Q: What does PET-OMat-S (machine-learned potential) give for rutile-type PdF2 [P42/mnm]?
A: The lowest optical phonon frequency at Γ (imaginary shown as negative) is 94.46 cm⁻¹.

Q: What does PBEsol give for CSi3 [R3m]?
A: The atomic volume is 14.3 Å3/atom.